Simulation summary

With HSE06, we obtain for the complex formed by an interstitial copper atom and hafnium-site yttrium in monoclinic hafnia (space group P21/c, no. 14) (charge +1, spin 1/2, about C1 symmetry, nucleus: Cu with 4 O at 1.90 to 1.92 Å and 2 Hf at 2.55 Å, part of the defect and with the most spin) (remark: transition-metal guests' couplings missed their lab check; much of the isotropic part may be the PAW potential's error; the orbital term is left out, and may be large) a ⁶³Cu isotropic hyperfine constant of -377 MHz.